DFT results

Formula	Space group	Method	Remark	Result
monoclinic Co2Fe5Pd3	P2/m, #10	optB86b-vdW	-	electronic density of states near the Fermi level (within about 0.2 eV) 0.815 states/eV per atom; spin polarisation in the vicinity of the Fermi level -62.45 %; maximum site-projected spin moment 2.848 Bohr magnetons
rhombohedral SrMg2P2O8	R-3, #148	PBEsol	doubtful	hole effective mass (harmonic mean over directions) 2.281 mₑ